Simulation summary

r2SCAN meta-GGA predicts that BaCe(AsO4)2 (P-3) has a volume per atom of 16.9 A^3/atom.
r2SCAN meta-GGA gives Sc5Ag2 (Ibam) a volume per atom of 22.3 A^3/atom.
r2SCAN meta-GGA gives Hf6RuIr5 (P2/m, No. 10) an average Bader volume per Hf atom of 12.4 Å³, an average Bader volume per Ru atom of 20.0 Å³ and an average Bader volume per Ir atom of 22.6 Å³.
r2SCAN meta-GGA predicts that PbPaVO5 (C2/c, No. 15) has an electron m* at 4° relative to [101] of 1.0 mₑ, a b-axis electron effective mass of 2.6 mₑ and an electron m* at 3° relative to [10−1] of 7.3 mₑ.
r2SCAN+rVV10 gives CsTbCdTe3 (Cmcm) a modulus of rigidity of 14.5 GPa, a tensile modulus of 35.7 GPa, a Poisson's ratio ν of 0.23, a mass per unit volume of 5.89 g/cm^3, a bulk modulus (K) of 20.7 GPa and a universal anisotropic index of 0.97. In experiments on CsTbCdTe3 (Cmcm), the density is 5.883 g/cm³ (orthorhombic, calculated from X-ray cell).
r2SCAN meta-GGA predicts that orthorhombic Pt3Si has a volume per atom of 14.8 A^3/atom.
r2SCAN+U+rVV10 gives PbMoCl6 (C2/c, No. 15) an electric field gradient Vzz at Pb of 11.3 ×10²¹ V/m², an asymmetry parameter η of the Pb EFG tensor of 0.33, an electric field gradient Vzz at Mo of -11.9 ×10²¹ V/m², an asymmetry parameter η of the Mo EFG tensor of 0.26, an unsigned quadrupole coupling constant (QCC) of Mo of 6.31 MHz and a highest nuclear quadrupole resonance frequency of molybdenum of 1.87 MHz.
r2SCAN+rVV10 predicts that Sr3SiAs4 (Pnma, No. 62) has an occupation n_3p per Si atom of 2.5, an occupation n_4s per As atom of 1.7, a band center ε_4s − E_VBM of occupied As states of -10.07 eV, an occupation n_4p per As atom of 4.2 and a band center ε_4p − E_VBM of occupied As states of -2.00 eV.
r2SCAN+U+rVV10 gives Cs2CaFeI6 (C2/m, No. 12) an absolute value of the spin moment μS at the Fe site (SOC included) of 3.66 μB.
r2SCAN shifted to the HSE06 gap predicts that CaSc2S4 (Pnma, No. 62) has a zero-frequency electronic refractive index of 2.54, an electronic dielectric constant of 6.45, an index of refraction n for 589 nm light of 2.74, a Δn (long-wavelength limit) of 0.065, a Δn(589 nm) of 0.092 and a photon energy at which the direct absorption coefficient reaches 1 μm⁻¹ of 2.76 eV.
r2SCAN meta-GGA predicts that TiMn3 (Cm) has a Ti 3d contribution to N(EF) in states per eV per Ti atom of 0.70 and a Mn 3d contribution to N(EF) in states per eV per Mn atom of 0.41.
r2SCAN+rVV10 gives Cs4RbH5 (R-3m, No. 166) a calculated band gap of 2.61 eV.
r2SCAN+rVV10 predicts that K4ScPu3S8 (R-3m, No. 166) has an occupation n_3p per S atom of 4.8 and a band center ε_3p − E_VBM of occupied S states of -3.03 eV.
HSE06 hybrid DFT gives ScAlO3 (R-3, No. 148) a calculated band gap of 6.37 eV.
r2SCAN meta-GGA gives AgAu6 (R-3, No. 148) an interband part of Im ε(ω) at a photon energy of 0.5 eV of 48, an interband part of Im ε(ω) at a photon energy of 0.75 eV of 11, an interband part of Im ε(ω) at a photon energy of 1 eV of 4.4, an interband part of Im ε(ω) at a photon energy of 1.25 eV of 2.2, an interband part of Im ε(ω) at a photon energy of 1.5 eV of 1.3 and an interband part of Im ε(ω) at a photon energy of 2 eV of 3.1.
r2SCAN meta-GGA predicts that Ba3Pt2Sn4 (C2/m, No. 12) has an ωp of 2.96 eV, a square root of the mean-square Fermi velocity of 4.79 ×10⁵ m/s, an electrical resistivity times electron MFP of 31.2 ×10⁻¹⁶ Ω m², a min. plasma freq. of 0.96 eV, a maximum Drude plasma frequency of 3.90 eV and a product of bulk resistivity and mean free path (ρ0λ) along the optimal axis of 17.1 ×10⁻¹⁶ Ω m².